{"compound": "Bi4 Sb1 Y5 (100) surface", "space_group": "Immm", "system": "film thickness 8.8 Å", "method": "DFT-r2SCAN", "WF [eV]": 3.9}
{"compound": "Mg1 Sc1 Zr1 (110) surface", "space_group": "I4mm", "system": "film thickness 11.3 Å", "method": "DFT-r2SCAN", "WF [eV]": 3.5}
{"compound": "As2 Hf1 Ni1", "system": "slab cut parallel to the (100) plane, ~10 Å thick, indexed on the ordered crystal's axes, outermost As replaced by Bi", "method": "HSEsol", "WF [eV]": 4.0}
{"compound": "Au2 In2 La1 (100) surface", "space_group": "I4/mmm", "system": "film thickness 8.7 Å", "method": "DFT-PBEsol", "WF [eV]": 4.1}
{"compound": "B2 VRu", "space_group": "Pm-3m", "system": "(110) surface, 12.6 Å film", "method": "rVV10", "WF [eV]": 4.9}
{"compound": "Ru7 Ta6 (101̄1) surface", "space_group": "R3̄m", "system": "film thickness 13.1 Å", "method": "WC", "WF [eV]": 3.8}
{"compound": "AgCuAu2Sn2", "space_group": "Cmme", "system": "(110) surface, 10.6 Å film", "method": "DFT-r2SCAN", "WF [eV]": 4.4}
{"compound": "Ag3 Sn1", "system": "slab cut parallel to the (0001) plane, thickness of about 7 Å, with substitution of the outermost Sn by In", "method": "DFT (LDA)", "WF [eV]": 4.8}
{"compound": "La2 Mg3 Sr1 (110) surface", "space_group": "P4/mmm", "system": "film thickness 8.4 Å", "method": "DFT-HSE06", "WF [eV]": 3.1}
{"compound": "La4 O1 Sn2 (100) surface", "space_group": "I4/mmm", "system": "film thickness 7.2 Å", "method": "HSE12s", "WF [eV]": 2.9}
{"compound": "L10 AuCu (101) surface", "system": "film thickness 11.1 Å", "method": "WC", "WF [eV]": 5.1}
{"compound": "Ag1 Pd2 Sc4", "system": "slab cut parallel to the (0001) plane, slab thickness of about 15 Å, surface indexed in the ordered cell", "method": "DFT-HSE06", "WF [eV]": 2.8}
{"compound": "Ti2PSe2", "space_group": "R-3m", "system": "sheet, 3 layers", "method": "HISS", "remark": "doubtful", "WF [eV]": 5.4}
{"compound": "Co2 La1 (112̄0) surface", "space_group": "P6/mmm", "system": "film thickness 7.8 Å", "method": "HISS", "remark": "doubtful", "WF [eV]": 3.1}
{"compound": "Hf2 S4 Se2 V1", "space_group": "C2/m", "system": "isolated sheet, number of layers: 2", "method": "r2SCAN+D3(BJ)", "WF [eV]": 6.1}
{"compound": "Li1 O2 (100) surface", "space_group": "Pbca", "system": "film thickness 7.7 Å", "method": "DFT (LDA)", "WF [eV]": 5.7}
{"compound": "Mo1 Ru6", "system": "slab cut parallel to the (001) plane, around 12 Å thick, {210} surface in the parent cubic setting", "method": "DFT-HSE06", "WF [eV]": 4.2}
{"compound": "Mo1 Si1 Ti1 (001) surface", "space_group": "Pnma", "system": "film thickness 12.0 Å", "method": "DFT-HSE06", "WF [eV]": 4.4}
{"compound": "Ni1 Si1", "system": "slab cut parallel to the (001) plane, thickness of about 8 Å, with substitution of the outermost Ni by Co", "method": "MGGAC", "WF [eV]": 4.7}
{"compound": "Co1 Ni3 (100) surface", "space_group": "Imm2", "system": "film thickness 6.1 Å", "method": "DFT-PBEsol", "WF [eV]": 4.6}
{"compound": "S1 Sc1 (101̄0) surface", "space_group": "P6₃/mmc", "system": "film thickness 9.2 Å", "method": "SCAN+rVV10", "WF [eV]": 3.7}
{"compound": "Ag2 Al1 Se4 Sr1 (001) surface", "space_group": "I222", "system": "film thickness 11.7 Å", "method": "DFT-r2SCAN", "WF [eV]": 5.8}
{"compound": "La3Ti2N6", "system": "(101) film, about 8 Å thick (on the ordered crystal's own axes), with Zr for the outermost Ti", "method": "DFT-r2SCAN", "WF [eV]": 3.9}
{"compound": "Au3 Cu1 Mg4 (112̄0) surface", "space_group": "R3̄m", "system": "film thickness 11.4 Å", "method": "BEEF-vdW", "WF [eV]": 4.2}
{"compound": "Au2 Sr1 Zn2 (100) surface", "space_group": "P4/nmm", "system": "film thickness 9.0 Å", "method": "DFT-r2SCAN", "WF [eV]": 3.6}
{"compound": "Au1 Ba2 (100) surface", "space_group": "I4/mcm", "system": "film thickness 11.8 Å", "method": "r2SCAN+rVV10", "WF [eV]": 2.3}
{"compound": "Ga2 La2 Mg1", "system": "slab cut parallel to the (100) plane, ~8 Å thick, indexed on the ordered crystal's axes, outermost Ga replaced by Si", "method": "DFT (LDA)", "WF [eV]": 2.8}
{"compound": "In4 Pd1 (001) surface", "space_group": "P4/nbm", "system": "film thickness 11.6 Å", "method": "DFT-PBEsol", "WF [eV]": 3.8}
{"compound": "Ag3Al7", "system": "(110) film, about 12 Å thick ({551} on the underlying cubic axes)", "method": "TM", "WF [eV]": 4.1}
{"compound": "Co1 Ru1 Sc4 (100) surface", "space_group": "I422", "system": "film thickness 6.3 Å", "method": "DFT-r2SCAN", "WF [eV]": 2.8}
{"compound": "Au4 Ca1 Sc1", "system": "slab cut parallel to the (110) plane, thickness t ≈ 10 Å", "method": "DFT-PBEsol", "WF [eV]": 3.7}
{"compound": "RhAg8", "space_group": "I4/mmm", "system": "(001) surface, 4.1 Å film", "method": "vdW-DF-C09", "WF [eV]": 4.6}